formula; method; energy relative to the initial configuration [eV]
Si: the Si(001) surface with 1 B, 2 Cl and 3 Si added, structure aedfbe; PBEsol; -2.54